{"compound": "Sc5Ge3", "space_group": "P63/mcm", "method": "DFT-r2SCAN", "density [g cm⁻³]": 4.57, "energy relative to competing phases [meV/atom]": -107, "cohesive energy [eV/atom]": 4.89, "N(EF) [per eV per atom]": 0.55}
{"compound": "Ge3W2MoO12", "space_group": "C2/m", "method": "r²SCAN+rVV10", "density [g cm⁻³]": 7.96, "energy relative to competing phases [meV/atom]": 30, "cohesive energy [eV/atom]": 5.85}